Calculated properties

rhombohedral InGeTe3 (R-3) was studied in HSE06 + SOC, where its ratio of a-axis electrical conductivity to relaxation time at 600 K without doping equals 0.00070 ×10¹⁸ per Ω m s, its ratio of a-axis electrical conductivity to relaxation time at 900 K without doping equals 0.032 ×10¹⁸ per Ω m s, its conductivity-to-relaxation-time ratio (undoped, c direction, 600 K) equals 0.00027 ×10¹⁸ per Ω m s and its conductivity-to-relaxation-time ratio (undoped, c direction, 900 K) equals 0.014 ×10¹⁸ per Ω m s.
monoclinic Sn3WO6 (C2/c) was studied in r2SCAN+rVV10 (remark: without LO-TO splitting), where its highest phonon wavenumber at q = 0 (without LO–TO splitting) equals 906 cm-1.